First-principles data

DFT-r2SCAN run on La3Fe2In3 (No. 12) finished: volume = 25.9 Å³ per atom
r2SCAN+U run on Ca3NpO6 (No. 148) finished: volume = 15.1 Å³ per atom